Computed values

* wurtzite aluminum nitride, (B_Al + N_i) complex, charge -1, Cs symmetry, local vibrational mode: the 2nd highest of 3: PBEsol at r2SCAN's lattice harmonic wavenumber 969 cm-1
* polar orthorhombic Hf0.5Zr0.5O2 (Pca2₁) with N on 3.12% of anion sites, charge-compensated by vacancies on 1.56% of O sites, (111) film, +2% epitaxial strain, one Hf16Zr16O61N2 SQS supercell: HSE06 on r2SCAN+rVV10 geometries (remark: not checked against measurements) computed band gap (counting any defect levels) 4.6 eV